Simulation summary

With DFT-r2SCAN, we obtain for the GaP(001)/Nb3Ga interface an interfacial energy of 0.54 J m-2.

With r²SCAN+rVV10 with HSE06 band edges, we obtain for P63/mmc LiO(10-10) on I4/mcm BaTe2(100) a valence band offset (LiO relative to BaTe2) of -0.28 eV and a conduction band offset (LiO relative to BaTe2) of 3.00 eV.

With r²SCAN+rVV10 with HSE06 band edges, we obtain for Mg2SiO4(100) on hexagonal MoTe2(0001) a valence band offset (Mg2SiO4 relative to MoTe2) of -1.50 eV and a conduction band offset (Mg2SiO4 relative to MoTe2) of 4.08 eV.

Calculations on WO3(001) on Y2Ti2O7(100) with r²SCAN+rVV10 with HSE06 band edges yield a valence band offset (WO3 relative to Y2Ti2O7) of -1.19 eV and a conduction band offset (WO3 relative to Y2Ti2O7) of -4.02 eV.